Computed values

crystal & symmetry & theory & remark & mixing energy relative to NbW$_3$Se$_8$ and NbW$_3$S$_8$ in the Pm structure [meV per atom] \\
\hline
monoclinic NbW$_3$Se$_2$S$_6$ & Pm, #6 & r2SCAN meta-GGA & doubtful: it includes the strain energy of another functional's geometry & -8.101 \\
monoclinic NbW$_3$Se$_3$S$_5$ & Pm, #6 & DFT-LDA & doubtful: it includes the strain energy of another functional's geometry & -5.116 \\